Simulation summary

With DFT-HSE06, we obtain for Nb3TaTi2 (P3m1) (remark: doubtful: it includes the strain energy of another functional's geometry) an enthalpy of formation of 0.04 eV atom⁻¹. With evGW0@PBEsol, we obtain for InNa2SbIBr5 (P1) a calculated energy band gap of 2.99 eV. Calculations on Co4RhV (F-43m) with DFT (LDA) (remark: doubtful) yield a net magnetic moment μ of 0.87 μ_B/atom. With DFT-HSE06, we obtain for CuZnBa2P2 (P-6m2) (remark: without LO-TO splitting) a maximum zone-center phonon frequency (no LO-TO splitting) of 289 cm⁻¹.